Computed values

Ag2InGaSe2Te2 in C2 (+2% biaxial strain in the (001) plane) was studied in hybrid DFT (HSE06), where its calculated band gap equals 1.02 eV.

Within hybrid DFT (HSE06), IrNi5 in Cmmm (-2.25% biaxial strain in the (010) plane) (remark: doubtful: the cell isn't fully relaxed) is found to have a calculated band gap of 0.00 eV.